Calculated properties

With r2SCAN+rVV10, we obtain for the ligand transfer F* + Sn(acac)2 → acac* + SnF(acac), which hands acac to a top Hf atom (originally bonded to 5 F and 1 O) on amorphous HfO2 with 6.7 F per nm² (1.19 nm² cell) (remark: one patch of a glass that a learned potential made; the surface is metastable, as it has a lower form) a length of the new O-Hf bond in the product of 2.15 Å.